Calculated properties

According to r²SCAN+rVV10, the reaction P-O + HCl → P-Cl + H-O of one molecule with one P-O bond in Si<sub>32</sub>P<sub>4</sub>O<sub>74</sub> supercell representing PSG with Si/P = 8 (lowest among the bonds of this kind examined) (remark: barely checked against measurements; the glass is a bond-switching model; probably about 0.2 eV too low, to judge by coupled cluster on molecules; a higher saddle may lie on the way) has a transition-state energy relative to the gas-phase molecule and pristine glass of 1.19 eV.

At the PBEsol ΔSCF on r²SCAN+rVV10 geometries level, a Si atom (in Cl2Si; bonded to 2 Cl, and to O and Ru of the surface) of reacted SiCl4 (split into Cl2Si (on O and Ru) and 2 × Cl (on Ru)) on Ru(0001) with a quarter monolayer of atomic oxygen adsorbed at hcp hollows in a (2×2) arrangement (adsorbed at an areal density of 0.99/nm²) (remark: not checked against measurements; other products may be lower) shows a silicon 2p3/2 core-electron binding energy shift (ΔCEBE) from Si bonded to 4 Cl in gaseous SiCl<sub>4</sub>, after addition of the work function of the surface without adsorbate of -3.87 eV.

According to HSE06 on r²SCAN geometries, a Ga atom (neighbours O at 1.85, 1.88, 1.90 and 1.96 Å; nearest metal Ga at 2.99 Å; 3.76 Å from the defect) at an O vacancy (charge +1; the missing O was bonded to 3 Ga; nearest metals Ga at 1.7 Å, Ga at 1.7 Å, Ga at 1.8 Å, Ga at 3.7 Å and Ga at 3.7 Å) in amorphous Ga2O3 (remark: not checked against measurements; a learned potential made the glass; this method's Ga and In couplings were 30 to 70% too small in two measured radicals; the isotropic part lacks core polarization; this form is never the stable one in HSE06) has an A<sub>iso</sub>(⁶⁹Ga) of 101 MHz, a ⁶⁹Ga hyperfine tensor principal component with the smallest absolute value of 97.0 MHz, a ⁶⁹Ga hyperfine tensor eigenvalue of second-largest magnitude of 97.0 MHz and a ⁶⁹Ga hyperfine principal value (largest in magnitude) of 109 MHz.

At the RPBE level, α-Pt<sub>2</sub>Si shows a length of lattice vector a of 3.990 angstrom and a c of 6.052 angstrom. In the lab, it shows a = 3.93, c = 5.92 Å (ZrH2 type).

According to r²SCAN+rVV10, ZrO<sub>2</sub> (polar orthorhombic, No. 29) doped with Sr and W on 3.12% and 3.12% of the cation sites respectively (fully relaxed, single Zr<sub>30</sub>SrWO<sub>64</sub> SQS) has a Bader charge of Sr (average) of 1.59 e, a Bader charge of Zr (average) of 2.69 e, a Bader charge of W (average) of 3.13 e and a Bader charge of O (average) of -1.33 e.

At the rev-vdW-DF2 level, the reaction Rh(PF<sub>3</sub>)<sub>2</sub>* + AlH<sub>3</sub>Cl* → RhH(PF<sub>3</sub>)<sub>2</sub>* + AlH<sub>2</sub>Cl* on the Al/Rh-terminated RhAl(110) surface (remark: this method puts whole depositions too far uphill) shows a reaction energy at infinite separation of the adsorbed species of -0.22 eV.

According to LDA + Kubo-Greenwood on PBEsol geometries, O atoms dispersed at random in the lattice interstices of TiAl<sub>3</sub> (I4/mmm, #139) (D0_22 phase, defect concentration 6.2 per 100 lattice sites, no lattice vibrations, isotropic average) (remark: not checked against measurements) has a residual resistivity ρ<sub>0</sub> of 98.9 μΩ cm and a residual resistivity per unit defect concentration of 16 μΩ cm per % of sites.

At the r²SCAN+rVV10 level, Sr-doped t-ZrO<sub>2</sub> (P42/nmc, 6.25% cation substitution, 3.12% of O sites vacant for charge compensation, dopants filling successive cation planes normal to the polar-phase c axis) (σ = 0, Zr<sub>30</sub>Sr<sub>2</sub>O<sub>62</sub> supercell) (remark: the tetragonal cell is distorted, and is tetragonal only on average) shows a cell volume per cation of 34.17 Å3.

At the DFT-r2SCAN level, an O atom (bonded to 1 In, 2 Ga and 1 Zn; 2.57 Å from the defect) at an O vacancy holding one H (charge +1; as H on metal; the missing O was bonded to 3 In and 1 Zn; nearest metals In at 2.1 Å, In at 2.1 Å, In at 2.5 Å, Zn at 2.7 Å and Ga at 3.1 Å) in InGaZnO<sub>4</sub> (amorphous, quench rate = 3 K/ps) (remark: such values missed their lab check; a learned potential made the glass) shows a ¹⁷O quadrupole coupling C_Q (eQV_zz/h) of 2.03 MHz and an EFG asymmetry parameter η of 0.55.

At the r²SCAN+rVV10 level, orthorhombic Pca21 HfO<sub>2</sub> in which Al takes 12.5% of the metal sites by filling one adjacent metal plane after another normal to the a axis and 3.12% of the O atoms are removed to balance the charge (stress-free Hf<sub>28</sub>Al<sub>4</sub>O<sub>62</sub> supercell, uniform polarization switching through the Pbcm phase, oxygen passing through the cation planes) (remark: this method missed its lab check; real films switch at far lower fields) shows an intrinsic coercive field from the maximum slope of the switching path, forward of 17.5 MV/cm and an intrinsic E<sub>c</sub> from the steepest slope of the path (backward) of 12.6 MV/cm.

According to r²SCAN+rVV10, the ligand transfer O* + SOCl2 → O-SOCl* + Cl*, which hands Cl to a top Ti atom (originally bonded to 5 O) on uncovered (110) surface of TiO<sub>2</sub> in the rutile structure (1.15 nm² slab cell) (remark: not checked against measurements; sensitive to the slab's thickness) has an E<sub>ads</sub> before reaction (negative = bound) of -1.04 eV and a reaction energy from the separated reactants to the product of -2.11 eV.

At the DFT-HSE06 level, a N<sub>P</sub> center in zincblende GaP (ground-state configuration in each charge state) (remark: not checked against measurements) shows a hydrostatic strain-induced shift in formation energy for charge state q = 0 at ΔV/V = -1.5% of -189 meV, a hydrostatic strain-induced shift in formation energy for charge state q = 0 at ΔV/V = +1.5% of 182 meV, a formation energy at -2% (001) biaxial strain relative to the unstrained crystal, q = 0 of -295 meV, a formation energy at +2% (001) biaxial strain relative to the unstrained crystal, q = 0 of 270 meV, a change in defect formation energy at -1% strain under uniaxial stress along [110], charge state 0 of -70 meV and a change in defect formation energy at +1% strain under uniaxial stress along [110], charge state 0 of 68 meV.

At the r²SCAN with HSE06 band edges level, interstitial Mo in 3C-SiC (F-43m) (in the growth that favours it most, with chemical potentials relative to the elements of -0.3 eV for Mo) (remark: a lower state may be missing; not checked against measurements) shows a defect formation energy of the +2 charge state for E<sub>F</sub> at the valence band edge of 7.06 eV, a defect formation energy of the +1 charge state for E<sub>F</sub> at the valence band edge of 8.09 eV, a defect formation energy of the 0 charge state for E<sub>F</sub> at the valence band edge of 9.80 eV and a defect formation energy at mid-gap of 9.20 eV.

At the LAK on r²SCAN geometries level, an In atom (bonded to 6 O; to 5 O without the defect; 2.52 Å from the defect) at interstitial H (charge -1; as a hydroxyl; nearest metals Ga at 2.5 Å, In at 2.5 Å, In at 2.6 Å, In at 2.7 Å and Zn at 2.8 Å) in amorphous In-Ga-Zn oxide (In:Ga:Zn = 1:1:4) (remark: such values missed their lab check, which had only other elements; a learned potential made the glass; it may ionize in a larger cell; metals trap two of the electrons, and in HSE06 such forms are almost never as stable as charge +1; includes a lasting rearrangement of the glass) shows a ¹¹⁵In NMR quadrupolar coupling parameter C_Q of -193 MHz.

At the B2GP-PLYP-D3(BJ)//ωB97X-D3(BJ) level, the gas-phase electron-impact dissociative ionization SbH<sub>2</sub>I + e⁻ → H⁺ + SbHI + 2e⁻ (remark: not checked against measurements) shows a thermochemical reaction threshold ΔE(0 K) of 16.15 eV.

At the DFT-r2SCAN level, interstitial hydrogen in amorphous indium gallium zinc oxide (In:Ga:Zn = 2:1:3) (structure 1, 162 atoms per cell, E<sub>F</sub> = E<sub>C</sub>, μ = ½E(H<sub>2</sub>)) (remark: a learned potential made the glass; not checked against measurements; includes a lasting rearrangement of the glass) shows a formation energy of a hydroxyl with two nearby trapped electrons at the most stable site in charge state -1 of 0.89 eV.